Calculated properties

* a-InGaZnO<sub>4</sub> at a low density of 5.24 g/cm³, O atom (of a hydroxyl; neighbours In at 2.14 Å (which has 6 O), In at 2.17 Å (5 O); H at 0.967 Å; 0.97 Å from the defect) at interstitial H (charge +1; as a hydroxyl; nearest metals In at 2.6 Å, In at 2.7 Å, Ga at 3.0 Å, Ga at 3.1 Å and Zn at 3.1 Å): r²SCAN (remark: not checked against measurements; a learned potential made the glass; without the cell's charged background, about 0.2 eV higher per unit of positive charge; with the core hole its sign may differ) initial-state chemical shift of the O 1s binding energy from its mean in the defect-free film 0.40 eV, initial-state O 1s core-level binding energy shift relative to the same atom in the defect-free structure 1.14 eV
* dissociation of adsorbed AlCl into adsorbed Al and adsorbed Cl on Al/Rh-terminated RhAl(110): harmonic transition-state theory on RPBE//rev-vdW-DF2 log10(k<sub>f</sub>/s⁻¹) at 200 °C -1.1, log10(k<sub>f</sub>/s⁻¹) at 300 °C 1.3, log10(k<sub>f</sub>/s⁻¹) at 400 °C 2.9, log10 of the backward rate constant in site⁻¹ s⁻¹ at 300 °C and unit coverages 11.9, reactive sticking coefficient at 300 °C (log10) 0.0
* bare (100) face of TiN, MoCl5 adsorbed on a full inhibitor layer of acetic acid (bound by AcOH → C2H3O2* + ½ H2; 5.6 per nm²), less one molecule per cell,, cell footprint 1.78 nm², gas pressure set to 10 Pa: transition-state theory on optB88-vdW//r²SCAN+rVV10 (remark: not checked against measurements; with estimated vibrations) log10 θ<sub>mol</sub>,eq (fractional, non-reactive) at 400 °C 0.0
* amorphous Si<sub>3</sub>N<sub>4</sub> with 4.3 NH<sub>2</sub> and 4.3 NH per 100 Å² of surface, reaction N-H* + HBpin → N-B(pin)* + H2 (HBpin = pinacolborane), lateral cell area: 1.16 nm²: HSE06-D3(BJ)//r²SCAN+rVV10 (remark: not checked against measurements; its edge-sharing tetrahedra may be unusually reactive; one patch of a glass that a learned potential made; the slab has a lower form) adsorbed-product state energy with respect to the isolated reactants -1.23 eV, ΔE<sub>rxn</sub> (separated reactants → separated products) -1.15 eV, ΔE<sub>r</sub> for non-interacting reactants going to non-interacting products, with the surface annealed -1.24 eV, desorption energy of the gaseous by-product 0.08 eV
* oxidation of the Si-H bond in the SiGeSn cluster model Si(SiH<sub>3</sub>)(SnH<sub>3</sub>)(OH)-H by aqueous peracetic acid, microsolvated by 3 additional H2O, c(etchant) = 1 mol/L, oxidation in multiple steps: B3LYP-D4/C-PCM (remark: this method missed its lab check) Gibbs free energy increase at 25 °C between the two points that define the ωB97M-V barrier 89.5 kJ/mol
* [AuCl<sub>2</sub>(OH)(H<sub>2</sub>O)] (solvent: water), four-coordinate square planar, total spin 0: ωB97M-V/SMD//B3LYP-D4 with 12 explicit outer waters total IAO charge on the outer water molecules 0.14 e
* amorphous indium zinc oxide with an atomic In:Zn ratio of 2:1, Zn atom (neighbours O at 1.85, 1.92, 2.01 and 2.48 Å; nearest metal Zn at 2.98 Å; 1.92 Å from the defect) at an O vacancy (charge +2; the missing O was bonded to 3 In and 1 Zn; nearest metals Zn at 1.9 Å, In at 2.3 Å, In at 2.6 Å, In at 2.7 Å and In at 3.2 Å): LAK on r²SCAN geometries (remark: such values missed their lab check; a learned potential made the glass) C_Q(⁶⁷Zn) 48.3 MHz, EFG tensor asymmetry 0.58
* gaseous Sn(NMe2)2(OiPr)2: PBE0-D3(BJ) μ 0.66 D, HOMO level -6.11 eV, theoretical E<sub>gap</sub> (HOMO-LUMO) 5.67 eV, zero-point correction 943.7 kJ/mol, absolute entropy at 298 K (standard state) 651 J/(mol K), harmonic wavenumber of the strongest infrared band 996 cm-1
* bare Ru(0001) surface, reaction OctPO3H2 → C8H18O3P* + H* (by O-H scission; OctPO3H2 = octylphosphonic acid), lateral cell area: 1.57 nm²: rev-vdW-DF2//r²SCAN+rVV10 (remark: not checked against measurements) adsorbed-product state energy with respect to the isolated reactants -2.70 eV
* the gas-phase oxidative addition NiCl2 + Si2H6 → Ni(SiH3)2Cl2: ωB97M-V//ωB97X-D3(BJ) (remark: this method missed its lab check on activation energies; spin-contaminated; part of the path wasn't followed, so the barrier may be higher) activation enthalpy ΔH‡ at 298 K relative to separated reactants (singlet pathway) 20.4 kJ/mol
* an isolated pair of neutral Cr and Ga atoms, lowest electronic state found, relative to the separate atoms: scalar-relativistic ωB97M-V (remark: not checked against measurements) pair potential V(r) at r = 0.6 Å 651.8 eV, pair potential V(r) at r = 0.7 Å 381.7 eV, pair potential V(r) at r = 0.8 Å 237.2 eV, pair potential V(r) at r = 0.9 Å 150.8 eV, pair potential V(r) at r = 1 Å 96.06 eV, pair potential V(r) at r = 1.1 Å 61.47 eV
* the reaction CH3Cl* → CH3* + Cl* on Mo(110): rev-vdW-DF2 (remark: not checked against measurements) reaction energy with each species adsorbed separately -2.51 eV
* amorphous indium gallium oxide with an atomic In:Ga ratio of 2:1, O atom (bonded to 2 In and 2 Ga at 1.89 to 2.47 Å), pristine, quenched model 1: LAK on r²SCAN geometries (remark: such values missed their lab check; a learned potential made the glass; the sign means little, as η is near 1) oxygen-17 quadrupolar coupling C_Q -2.19 MHz
* H2S adsorbed on W(110), with half a layer of O in threefold hollows (2×1), coverage 0.88 per nm², intact: vdW-DF2 (remark: at best metastable, as a reacted form is lower in r2SCAN+rVV10) shortest S-W bond length between adsorbate and surface 2.79 Å
* Ga<sub>2</sub>O<sub>3</sub> with an amorphous structure, Ga atom (bonded to 4 O; to 5 O without the defect; 3.10 Å from the defect) at interstitial H (charge -1; as a hydroxyl; nearest metals Ga at 2.0 Å, Ga at 2.5 Å, Ga at 2.5 Å, Ga at 3.1 Å and Ga at 3.7 Å): LAK on r²SCAN geometries (remark: such values missed their lab check; a learned potential made the glass; metals trap two of the electrons, and in HSE06 such forms are almost never as stable as charge +1) ⁷¹Ga QCC (C_Q) 21.6 MHz
* lead zirconate titanate 50/50 (Pb<sub>2</sub>ZrTiO<sub>6</sub>) (R3m), Zr-site W: r²SCAN with HSE06 band edges (remark: a further charge may be stable) most positive stable charge state 2 e, lowest charge state that is stable 0.00 e
* Cl12 Sc7 (R-3): RPBE//rev-vdW-DF2 (remark: not checked against measurements; has imaginary modes; open d shells are described poorly without a U) formation energy per atom -1.68 eV/atom
* elementary step SiCl<sub>3</sub>CH<sub>2</sub>CHCH<sub>2</sub>* → SiCl<sub>2</sub>CH<sub>2</sub>CHCH<sub>2</sub>* + Cl* on the Si-terminated (011) surface of PtSi (axes b < a < c): harmonic transition-state theory on RPBE//rev-vdW-DF2 log10(k<sub>f</sub>/s⁻¹) at 200 °C 1.0, log10(k<sub>f</sub>/s⁻¹) at 300 °C 3.1, log10(k<sub>f</sub>/s⁻¹) at 400 °C 4.5, log10 of the backward rate constant in site⁻¹ s⁻¹ at 300 °C and unit coverages -2.5, reactive sticking coefficient at 300 °C (log10) -10.4
* amorphous indium zinc oxide with an atomic In:Zn ratio of 1:1, Zn atom (bonded to 4 O at 1.95 to 2.16 Å), pristine, quenched model 3: r²SCAN (remark: such values missed their lab check; a learned potential made the glass) C_Q(⁶⁷Zn) 50.3 MHz, EFG tensor asymmetry 0.45
* formation of the YF⁺/O⁻ ion pair in electron collisions with free YOF molecules: PBE0-D3(BJ)//ωB97X-D3(BJ) (remark: not checked against measurements) reaction threshold energy from thermochemistry at 0 K 11.33 eV
* O vacancy in a stack of amorphous Al<sub>2</sub>O<sub>3</sub> sandwiched between TiN(001) electrodes, site in the amorphous Al<sub>2</sub>O<sub>3</sub> film with 3 Al bonds, 3.8 Å from the electrode's outermost plane at interface 1, 8.6×10¹³ cm⁻²: r²SCAN (remark: one site in one model; unstable Bader basins) number of electrons transferred from the defect to the electrode (Bader) 0.04
* Al(CH<sub>3</sub>CH(CH<sub>2</sub>)CH<sub>3</sub>)2 surface species on the Al-terminated (100) facet of RuAl: rev-vdW-DF2 minimum adsorbate–surface Al–Ru distance 2.49 Å, nearest-neighbor distance from adsorbate Al to surface Al 2.58 Å, minimum adsorbate–surface C–Al distance 2.37 Å, longest Al-C bond length in the adsorbate 2.13 Å, longest carbon-carbon bond length in the adsorbate 1.54 Å
* amorphous oxide with a metal composition of In:Ga:Zn = 5:1:6, Zn atom (neighbours O at 1.89, 1.92 and 1.95 Å; nearest metal Zn at 2.77 Å; 1.81 Å from the defect) at an O vacancy (charge +1; the missing O was bonded to 1 In, 1 Ga and 2 Zn; nearest metals Zn at 1.8 Å, Zn at 1.8 Å, In at 2.6 Å, Ga at 2.9 Å and Zn at 3.5 Å): HSE06 on r²SCAN geometries (remark: not checked against measurements; a learned potential made the glass; it may ionize in a larger cell; the isotropic part lacks core polarization; this form is never the stable one in HSE06) contact hyperfine coupling to the Zn-67 nucleus 179 MHz, smallest-magnitude principal value of the ⁶⁷Zn hyperfine tensor 169 MHz, ⁶⁷Zn hyperfine coupling A<sub>yy</sub> (intermediate-magnitude principal value) 170 MHz, ⁶⁷Zn hyperfine tensor eigenvalue of greatest magnitude 197 MHz
* reaction CHF=CF(g) + e⁻ → C<sub>2</sub>HF⁺(g) + F(g) + 2e⁻, parent molecule: 1,2-difluorovinyl radical: B2GP-PLYP-D3(BJ)//ωB97X-D3(BJ) (remark: not checked against measurements) reaction threshold energy from thermochemistry at 0 K 13.36 eV
* amorphous SiOCN with 11% H (modelled as Si40O40N18C10H14), one N2 molecule, at one cell's lowest site, centred 2.8 Å from the nearest atom of the undisturbed glass, closest contact N to H 2.56 Å: r²SCAN on r²SCAN+rVV10 geometries (remark: not checked against measurements; the glass is a bond-switching model; for the intact gas, which may also react with the glass) solution energy (relative to the free gas, negative if bound) -0.09 eV
* amorphous In-Ga oxide (In:Ga = 1:2), Ga atom (bonded to 5 O and 1 H; to 6 O without the defect; 1.83 Å from the defect) at an O vacancy holding two H (charge 0; as two H on metals; the missing O was bonded to 4 Ga; nearest metals Ga at 1.6 Å, Ga at 2.1 Å, Ga at 2.3 Å, Ga at 2.3 Å and Ga at 3.2 Å): LAK on r²SCAN geometries (remark: such values missed their lab check; a learned potential made the glass) ⁷¹Ga QCC (C_Q) -11.7 MHz
* amorphous Ga-Zn oxide (Ga:Zn = 1:1), O atom (neighbours Ga at 1.85 Å (which has 4 O), Zn at 1.98 Å (4 O), Zn at 2.05 Å (5 O); H at 2.24 Å; 2.24 Å from the defect) at interstitial H (charge 0; as H on metal; nearest metals Zn at 1.7 Å, Zn at 1.9 Å, Ga at 3.1 Å, Zn at 3.4 Å and Ga at 3.6 Å): r²SCAN (remark: a learned potential made the glass; the structure isn't a minimum in HSE06; this form is never the stable one in HSE06) ¹⁷O a<sub>iso</sub> -57.0 MHz, smallest-magnitude principal value of the ¹⁷O hyperfine tensor -23.0 MHz, ¹⁷O HFC tensor principal value of intermediate magnitude -24.0 MHz, ¹⁷O hyperfine principal value (largest in magnitude) -125 MHz
* crystalline InP (F-43m) containing 6.25 Be_In impurities per hundred In sites (1.2×10²¹ cm⁻³), neutral dopant repeated periodically, cell clamped at the dopant-free r2SCAN+rVV10 lattice, SO coupling ignored: HSE06 on r²SCAN geometries (remark: not checked against measurements) free-hole-to-acceptor ratio p/N<sub>A</sub> 1, theoretical host bandgap before doping 1.389 eV
* tBuCOOH adsorbed on amorphous SiO2 with 4.1 Si-CH3 per nm², coverage 0.69 per nm², reacted: C6H13O2 (with CH3 from the surface, on Si): r²SCAN+rVV10 (remark: not checked against measurements; one small patch, and a learned potential made the glass; other products may be lower) reactive chemisorption energy, gas-phase reference (negative = exothermic) -1.09 eV
* gaseous Mo(O)MeCl, name: chloro(methyl)oxomolybdenum: ωB97X-D3(BJ) energy of zero-point vibrations 1.064 eV, lowest harmonic wavenumber ν̃_min 91 cm-1, harmonic wavenumber of the highest-frequency mode 3143 cm-1
* gaseous In(iPr)3⁺, doublet, cation of: triisopropylindium: ωB97X-D3(BJ) shortest central atom–ligand distance d(In–C) 2.126 Å, maximum centre-to-ligand In–C distance 2.514 Å, smallest angle subtended at indium by two bonded carbon atoms 98 deg, maximum bond angle θ(C-In-C) 161 deg
* aminated m-HfO<sub>2</sub>(001) (3.8 μ-NH<sub>2</sub> and 3.8 μ-OH per nm²), inhibitor layer of butanethiol (bound by BuSH + NH2* → C4H9S* + NH3), lateral cell area: 1.06 nm²: ωB97M-V//r²SCAN+rVV10 (remark: r2SCAN+rVV10 missed its lab check on layers' densities and losses; the slab has a lower form) saturation density of molecules, until sites are exhausted or further molecules bind over 0.5 eV more weakly than the first 3.8 molecules per nm²